{"formula": "diffusive transport of hafnium along the Cu(111)/TiN(111) coincidence interface (TiN terminated by Ti)", "case": "domain-matched at 4:3 surface unit cells, 30° twist, TiN carrying strains of -2.4% and -2.4%", "xc": "r2SCAN meta-GGA", "remark": "this method missed its lab check; an idealized interface", "ΔE_sub of Hf relative to the most stable Hf state there [eV]": 0.00, "ΔE(Hf_Cu–V_Cu) vs. the lowest-energy Hf configuration there [eV]": 0.41, "interstitial or interstitialcy Hf defect energy, with the most stable Hf state there as zero [eV]": 0.59}
{"formula": "Hf diffusion along the Σ5 (210)[001] symmetric tilt grain boundary in fcc Ir", "xc": "r2SCAN meta-GGA", "remark": "this method missed its lab check", "ΔE_sub of Hf relative to the most stable Hf state there [eV]": 0.00, "ΔE(Hf_Ir–V_Ir) vs. the lowest-energy Hf configuration there [eV]": 0.59, "interstitial or interstitialcy Hf defect energy, with the most stable Hf state there as zero [eV]": 1.75}